{"compound": "fluorinated (-111) surface of monoclinic HfO2 with 18.3 fluorine atoms per square nanometer", "system": "one impact of a neutral 35 eV Ar atom, incident along the normal, aimed at a point 0.1 Å from the highest Hf atom, on a line that passes 0.54 Å from F 1.8 Å above the top and 0.10 Å from Hf at the top, slab at 0 K", "method": "r²SCAN molecular dynamics", "remark": "not checked against measurements; one trajectory, not a mean", "KE of reflected Ar [eV]": 4.96, "energy ratio E_1/E_0 of the scattered Ar projectile [%]": 14.2, "off-normal exit angle of the reflected Ar projectile [°]": 49, "angle between the incident and final velocities of the scattered Ar [°]": 131}
{"compound": "(0001)-oriented graphite", "system": "one impact of a neutral 5 eV Ar atom, incident axis tilted 45° from the surface normal, two top-layer C atoms 1.26 and 0.43 Å off axis, slab T = 0 K", "method": "r²SCAN molecular dynamics", "remark": "not checked against measurements; the total energy wasn't well conserved; one trajectory, not a mean", "KE of reflected Ar [eV]": 2.70, "energy ratio E_1/E_0 of the scattered Ar projectile [%]": 53.9}
{"compound": "bare Si(100), with buckled dimers (p(2×2))", "system": "one impact of a neutral 15 eV Ar atom, incident along the normal, aimed at a point 0.1 Å from the middle of the widest gap between the top atoms, on a line that passes 2.00 Å from Si 1.4 Å below the top and 0.10 Å from Si 2.7 Å below the top, slab at 0 K", "method": "r²SCAN molecular dynamics", "remark": "not checked against measurements; one trajectory, not a mean", "KE of reflected Ar [eV]": 0.47, "energy ratio E_1/E_0 of the scattered Ar projectile [%]": 3.1, "off-normal exit angle of the reflected Ar projectile [°]": 11, "angle between the incident and final velocities of the scattered Ar [°]": 169}
{"compound": "clean (110)-oriented tungsten surface", "system": "one impact of a neutral 35 eV Ar atom, θ_i = 0° from the normal, aim point 0.1 Å off the topmost W, impact parameter b = 0.10 Å (top W) and 1.48 Å (W, 2.1 Å deep), T_slab = 0 K", "method": "PBEsol molecular dynamics", "remark": "not checked against measurements; one trajectory, not a mean", "KE of reflected Ar [eV]": 17.00, "energy ratio E_1/E_0 of the scattered Ar projectile [%]": 48.6}